First-principles data

## reaction RuO(Cp)* → RuO* + (Cp)* on Ru(10-15)
harmonic transition-state theory on rev-vdW-DF2 results
remark: this method missed its lab check on barriers; the barrier may be too low, as DFT didn't follow the whole path
log10 of the forward rate coefficient in s⁻¹ at 200 °C: 10.0
log10 of the forward rate coefficient in s⁻¹ at 300 °C: 10.6
log10 of the forward rate coefficient in s⁻¹ at 400 °C: 10.9
log₁₀(k_−1/s⁻¹), reverse step, per site with θ = 1 for each reacting adsorbate, T = 300 °C: 6.7

## surface reaction cyclo[CCH₂CH(O)CHCHCH](ads) → cyclo[CCHCH(O)CHCHCH](ads) + H(ads) on Mo(110)
harmonic transition-state theory on rev-vdW-DF2 results
remark: this method missed its lab check on barriers
log10 of the forward rate coefficient in s⁻¹ at 200 °C: 9.7
log10 of the forward rate coefficient in s⁻¹ at 300 °C: 10.3
log10 of the forward rate coefficient in s⁻¹ at 400 °C: 10.8
log₁₀(k_−1/s⁻¹), reverse step, per site with θ = 1 for each reacting adsorbate, T = 300 °C: 6.6